DFT results

FeCSi (No. 12) was studied in PBEsol (remark: not the ground state), where its mean distance from the C site to its first shell of neighbours equals 1.472 Å.